Crystal & Space group & System & Method & Remark & Result \\
\hline
SrLaGe4 & I-4m2 & - & PET-OMAD-S (machine-learned potential) & - & volume 23.9 Å³ per atom \\
Zr3TiAs4 & P3m1 & neutral Ti vacancy, 32-atom cell, from the pure elements & DFT-PBEsol & doubtful & formation energy 2.60 eV \\
Sc$_7$TiMo$_2$Al$_6$ & C2 & - & DFT (r2SCAN) & doubtful: it includes the strain energy of another functional's geometry & energy of mixing from Sc4MoAl3 and Ti4MoAl3 in the I4/mmm structure -8.005 meV/atom \\
BaIr$_2$GaSn(100) surface & P4/nmm & d$_{slab}$ = 6.6 Å & DFT (r2SCAN) & - & density of states within about 0.2 eV of the Fermi level 0.554 states/eV per atom \\
Zn$_2$SnSiAs$_4$ & I$\bar{4}$ & - & DFT (r2SCAN) & - & lattice constant a 5.739 Å; lattice constant c 11.34 Å \\
Pd$_6$Sn$_2$Si & - & (10$\bar{1}$0) thin film, ~12 Å thick, indexed on the ordered crystal's axes & hybrid DFT (HSE06) & - & work function 4.59 eV \\
LaFeGe$_3$(100) surface & I4mm & d$_{slab}$ = 4.3 Å & DFT-PBEsol & - & net magnetic moment 0.46 μB per atom \\
ZrTa$_5$Al$_2$C$_4$ & P$\bar{3}$m1 & W substitutional on Ta (site 3 of 3), 1 of 20 replaced & DFT (r2SCAN) & - & substitution energy 1.97 eV \\
MgZr$_2$N$_3$ & Pnma & Sn substitutional on Mg, 1 of 8 replaced & hybrid DFT (HSE06) & doubtful: it includes the strain energy of another functional's geometry & substitution energy 4.53 eV \\
La$_2$Rh$_4$Ga$_3$Al & P$\bar{4}$m2 & neutral Rh vacancy (site 3 of 3), 30-atom simulation cell & DFT (r2SCAN) & - & mean outward shift of the defect site's first shell of neighbours -0.011 Å; largest shift of a host atom 0.074 Å \\
Ca2HgI4 & R-3m & - & rVV10 & - & calculated widest gap near the Fermi level 2.952 eV; calculated gap between filled and empty levels 2.952 eV \\
CaRu$_2$P$_2$ & I4/mmm & neutral Ca vacancy, 25-atom cell, μ$_i$ = μ$_i$(pure element) & optB88-vdW & doubtful: it includes the strain energy of another functional's geometry & formation energy 3.15 eV \\
Pb4CdS3Se2 & R3m & - & DFT (LDA) & doubtful: it includes the strain energy of another functional's geometry & formation energy -0.53 eV per atom \\
Pt2AuTe3 & P-3m1 & (0001) surface, 5.1 Å film & SOGGA & - & density of states within about 0.2 eV of the Fermi level 0.311 states/eV per atom \\
HgSnAs2 & I-42d & neutral He interstitial, 32-atom cell, from the pure elements & DFT-PBEsol & - & formation energy 0.56 eV \\
Nb6C3N & R3 & - & DFT-PBEsol & - & density of states within about 0.4 eV of the Fermi level 0.440 states/eV per atom \\
FePt$_2$ & - & (10$\bar{1}$0) thin film, ca. 13 Å thick, outermost iron exchanged for ruthenium & DFT-PBEsol & - & density of states within about 0.2 eV of the Fermi level 1.047 states/eV per atom; spin polarisation near the Fermi level -2.47 %; largest spin moment on one atom 3.078 μB \\
ScAgP$_2$Se$_6$ & P$\bar{3}$1c & 2D sheet, 2-layer & r2SCAN+D3(BJ)-ATM & - & cleavage energy 0.25 J/m² \\
Y3TaO7 & P-1 & Cl substituting for O (site 1 of 7), 1 in 28 & hybrid DFT (HSE06) & - & calculated widest gap near the Fermi level 3.860 eV; calculated gap between filled and empty levels 1.764 eV; net spin moment of the cell 1 μB; largest spin moment on one atom 0.387 μB \\
HfTaC2 & P4/nmm & (100) surface, 6.4 Å film & DFT (LDA) & doubtful: it includes the strain energy of another functional's geometry & surface energy 3.99 J/m² \\
RuFe$_2$Al$_3$(110) surface & P4/mmm & d$_{slab}$ = 8.2 Å & DFT (r2SCAN) & - & net magnetic moment 0.73 μB per atom \\
BaNiSn$_2$ & R$\bar{3}$m & - & r2SCAN+rVV10 & - & formation energy -0.52 eV per atom \\
Ca$_3$SiO & Imma & C substitutional on Si, 1 of 6 replaced & r2SCAN+D3(BJ) & doubtful: it includes the strain energy of another functional's geometry & substitution energy 3.36 eV \\
Mg14ZnGa & P-6m2 & - & OFR2 & - & density of states within about 0.4 eV of the Fermi level 0.366 states/eV per atom \\
Cr$_2$Se$_3$ & P$\bar{3}$1c & Co substitutional on Cr (site 2 of 3), 1 of 16 replaced & DFT (r2SCAN) & doubtful: the run may have ended in a false, metastable or unconverged electronic or spin state & lattice constant c 11.65 Å; mean distance from the doped site to its 6 nearest neighbours 2.478 Å; change in volume per atom -1.510 % \\
Na$_2$CrF$_4$(010) surface & P2$_1$/c & d$_{slab}$ = 18.7 Å & SCAN+rVV10 & - & electron affinity 1.22 eV \\
TiCoSi & P-62m & Ag substituting for Co, 1 in 9 & DFT (r2SCAN) & - & density of states within about 0.4 eV of the Fermi level 0.643 states/eV per atom \\
Y$_4$AgZn(101) surface & P4/mmm & d$_{slab}$ = 10.2 Å & DFT-PBEsol & - & density of states within about 0.2 eV of the Fermi level 1.374 states/eV per atom \\
MgSc$_2$Hf & R$\bar{3}$m & neutral Sc-on-Hf antisite defect, 36-atom cell, μ$_i$ = μ$_i$(pure element) & DFT (r2SCAN) & - & formation energy 0.00 eV \\
WTiC$_2$ & Pmm2 & neutral Ti-on-W antisite defect, 32-atom simulation cell & DFT (r2SCAN) & - & density of states within about 0.4 eV of the Fermi level 0.655 states/eV per atom \\
CaCu$_2$GeS$_4$ & I$\bar{4}$2m & - & DFT-PBEsol & - & formation energy -0.77 eV per atom \\
Ti$_{10}$CuSb$_5$ & C2 & neutral Cu-on-Ti antisite defect (6-fold site), 32-atom cell, μ$_i$ = μ$_i$(pure element) & MACE-MPA-0 (machine-learned potential) & - & formation energy 1.22 eV \\